First-principles data

DFT-PBEsol gives RuCs₂Br₂Cl₄ in I4/mmm, No. 139 (remark: doubtful: the cell and its end members may not have kept one structure) a Cs₂RuBr₆–Cs₂RuCl₆ mixing energy (Fm-3m endmembers as reference) of 2.174 meV atom⁻¹.